According to DFT (PBEsol), the point defect Co_Ti (12-fold site) in tetragonal Te4Ti5 (space group I4/m) (10% Co) has an a-axis lattice constant of 9.960 Å, a lattice constant c of 3.709 Å and a lattice volume change on a per-atom basis of -1.014 %.

At the r2SCAN meta-GGA level, Mo substituting for Nb in Ag3NbS2Se2 (space group Cmm2) (1 in 4) shows an a-axis lattice constant of 8.462 Å, a length of lattice vector b of 8.878 Å, a lattice constant c of 6.086 Å, an average distance from the dopant site to its 4 nearest neighbors of 2.374 Å and a lattice volume change on a per-atom basis of 0.055 %.

According to r2SCAN meta-GGA, the point defect Sr_K in triclinic AuBr6K (space group P-1) (1 in 4) has an a-axis lattice constant of 5.173 Å, a length of lattice vector b of 7.308 Å, a lattice constant c of 7.679 Å, an average distance from the dopant site to its 10 nearest neighbors of 3.453 Å and a lattice volume change on a per-atom basis of -1.358 %.

According to r2SCAN meta-GGA, the point defect Fe_Ga (site 1 of 3) in orthorhombic As3Ga2In (space group Pmm2) (1 in 8) has an a-axis lattice constant of 4.102 Å, a length of lattice vector b of 12.35 Å, a lattice constant c of 5.808 Å, an average distance from the dopant site to its 4 nearest neighbors of 2.449 Å and a lattice volume change on a per-atom basis of -0.159 %.

According to r2SCAN meta-GGA, Si2GeSn (space group P1) has an a-axis lattice constant of 4.078 Å, a length of lattice vector b of 6.703 Å and a lattice constant c of 7.643 Å.

According to DFT (PBEsol), I substituting for S (site 2 of 6) in PbSnS2 (space group P1) (1 in 12) has an a-axis lattice constant of 4.174 Å, a length of lattice vector b of 7.260 Å, a lattice constant c of 10.95 Å, an average distance from the dopant site to its 6 nearest neighbors of 3.199 Å and a lattice volume change on a per-atom basis of 3.798 %.

According to r2SCAN meta-GGA, the point defect In_Au (next to 9 Au, 1 La and 4 Zn) in monoclinic Au7LaZn5 (space group C2) (1 in 14) has an a-axis lattice constant of 10.88 Å, a length of lattice vector b of 9.251 Å, a lattice constant c of 5.210 Å, an average distance from the dopant site to its 14 nearest neighbors of 3.092 Å and a lattice volume change on a per-atom basis of 0.922 %.

According to r2SCAN meta-GGA, tetragonal CaPd2Zn2 (space group I4/mmm) has an a-axis lattice constant of 4.142 Å, a lattice constant c of 21.56 Å, a D_calc of 6.890 g/cm^3, an average nearest-neighbor distance of 2.636 Å and a shortest interatomic distance of 2.490 Å.

According to r2SCAN meta-GGA, trigonal NiPd2Sc3 (space group P-3m1) has an a-axis lattice constant of 4.597 Å, a lattice constant c of 11.26 Å, a D_calc of 6.551 g/cm^3, an average nearest-neighbor distance of 2.777 Å and a shortest interatomic distance of 2.751 Å.

According to r2SCAN meta-GGA, the point defect Ta_V (15-fold site) in orthorhombic CV3 (space group Cmcm) (1 in 18) has an a-axis lattice constant of 2.997 Å, a length of lattice vector b of 8.540 Å, a lattice constant c of 6.826 Å, an average distance from the dopant site to its 15 nearest neighbors of 2.708 Å and a lattice volume change on a per-atom basis of 1.829 %.

At the DFT (PBEsol) level, Fe3Ni4Ga (space group I4/mmm) shows an a-axis lattice constant of 3.528 Å, a lattice constant c of 14.12 Å, a D_calc of 8.921 g/cm^3, an average nearest-neighbor distance of 2.468 Å and a shortest interatomic distance of 2.460 Å.

At the r2SCAN meta-GGA level, monoclinic HgS7TeZn7 (space group Pm) shows an a-axis lattice constant of 6.805 Å, a length of lattice vector b of 3.911 Å, a lattice constant c of 12.85 Å and an angle between the a and c axes of the conventional cell of 90.10 degrees.

According to r2SCAN meta-GGA, W substituting for V (13-fold site) in V3Pd2 (space group I4/mmm) (1 in 15) has an a-axis lattice constant of 2.992 Å, a lattice constant c of 15.65 Å, an average distance from the dopant site to its 13 nearest neighbors of 2.752 Å and a lattice volume change on a per-atom basis of 0.830 %.

According to r2SCAN meta-GGA, Sc substituting for Ti in TiFe4Au (space group F-43m) (1 in 4) (remark: doubtful) has an a-axis lattice constant of 6.879 Å, an average distance from the dopant site to its 16 nearest neighbors of 2.898 Å and a lattice volume change on a per-atom basis of 1.093 %.

According to DFT (PBEsol), Na substituting for Si (site 1 of 2) in FeSi2 (space group Cmce) (1 in 16) has an a-axis lattice constant of 9.951 Å, a length of lattice vector b of 7.780 Å, a lattice constant c of 7.781 Å, an average distance from the dopant site to its 9 nearest neighbors of 2.542 Å and a lattice volume change on a per-atom basis of 3.127 %.

At the r2SCAN meta-GGA level, Ru substituting for Fe (site 3 of 5) in Fe5Co3Pt8 (space group Pm) (1 in 10) shows an a-axis lattice constant of 5.426 Å, a length of lattice vector b of 3.749 Å, a lattice constant c of 11.17 Å, an average distance from the dopant site to its 12 nearest neighbors of 2.707 Å and a lattice volume change on a per-atom basis of 0.489 %.

According to r2SCAN meta-GGA, the point defect La_Ba in tetragonal Ba3Mg4Zn4 (space group I-42m) (1 in 9) has an a-axis lattice constant of 8.616 Å, a lattice constant c of 8.501 Å, an average distance from the dopant site to its 8 nearest neighbors of 3.362 Å and a lattice volume change on a per-atom basis of -1.836 %.

At the r2SCAN meta-GGA level, tetragonal AlFe14Si (space group P4/mmm) shows an a-axis lattice constant of 5.748 Å and a lattice constant c of 5.671 Å.

At the r2SCAN meta-GGA level, the point defect P_Si (site 4 of 4) in monoclinic C5Si4Ti (space group Cm) (1 in 12) shows an a-axis lattice constant of 10.41 Å, a length of lattice vector b of 3.105 Å, a lattice constant c of 7.688 Å, an average distance from the dopant site to its 4 nearest neighbors of 1.813 Å and a lattice volume change on a per-atom basis of -0.694 %.

At the DFT (PBEsol) level, CrFe5Al4 (space group P4/mmm) shows an a-axis lattice constant of 2.811 Å and a lattice constant c of 14.26 Å.

According to r2SCAN+D3(BJ), the point defect Cr_Ga in β-GaS (1 in 16) has an a-axis lattice constant of 3.589 Å, a lattice constant c of 15.35 Å, an average distance from the dopant site to its 4 nearest neighbors of 2.341 Å and a lattice volume change on a per-atom basis of -0.108 %.

According to r2SCAN meta-GGA, rhombohedral Mg3S2Se5Zn4 (space group R3m) has an a-axis lattice constant of 4.026 Å and a lattice constant c of 69.44 Å.

According to r2SCAN meta-GGA, the point defect Sn_Sc in monoclinic KO6ScTi2 (space group C2/c) (1 in 4) has an a-axis lattice constant of 9.251 Å, a length of lattice vector b of 11.54 Å, a lattice constant c of 6.432 Å, an average distance from the dopant site to its 4 nearest neighbors of 2.072 Å and a lattice volume change on a per-atom basis of -0.294 %.

At the r2SCAN meta-GGA level, Mo5RuIrAl (space group Pmm2) shows an a-axis lattice constant of 4.908 Å, a length of lattice vector b of 4.932 Å and a lattice constant c of 4.958 Å.